{"compound": "a-SiO2 with an OH site density of 4.1 sites/nm²", "system": "reaction O-[C4H12NSi]* + Hf(MeCp)2Me2 → O-Hf(MeCp)2Me* + [C4H12NSi]Me (Hf(MeCp)2Me2 = dimethylbis(methylcyclopentadienyl)hafnium) at a full inhibitor layer of bis(dimethylamino)dimethylsilane (bound by SiMe2(NMe2)2 + H* → SiC4H12N* + C2H7N; 2.1 per nm²), 1.45 nm² supercell, gas pressure 10 Pa", "method": "transition-state theory on ωB97M-V//r2SCAN+rVV10", "remark": "not checked against measurements; a higher saddle may lie on the way; from a constrained structure, not a true saddle; one patch of a glass that a learned potential made; the slab has a lower form; with estimated vibrations", "base-10 logarithm of the unimolecular rate constant from the adsorbed state in s⁻¹ at 250 °C": -15.5}